DFT results

LDA gives In$_2$GaP$_2$As (#44) a lattice constant a of 4.072 Å, a lattice constant b of 12.17 Å, a lattice constant c of 5.765 Å, a density of 5.070 g/cm³, a mean distance to the nearest neighbour of 2.417 Å and a shortest distance between two atoms of 2.338 Å. PBEsol gives a Nb substitutional on Ti (NbTi) (site 2 of 3) in HfTi$_3$C$_3$N (#160) (1 out of 12) a lattice constant a of 3.098 Å, a lattice constant c of 30.09 Å, a mean distance from the doped site to its 6 nearest neighbours of 2.197 Å and a change in volume per atom of 0.675 %. PBE+D3(BJ) predicts that a Cl substitutional on S (ClS) (site 4 of 5) in Ti$_2$Sn$_2$S$_5$Te$_3$ (#6) (10% Cl substitution) has a lattice constant a of 6.566 Å, a lattice constant b of 3.630 Å, a lattice constant c of 12.20 Å, a mean distance from the doped site to its 3 nearest neighbours of 2.724 Å and a change in volume per atom of 2.081 %. r2SCAN predicts that a Ge substitutional on Si (GeSi) in SrSi$_2$ (#213) (6.25% Ge substitution) has a lattice constant a of 6.556 Å, a mean distance from the doped site to its 3 nearest neighbours of 2.461 Å and a change in volume per atom of 0.777 %.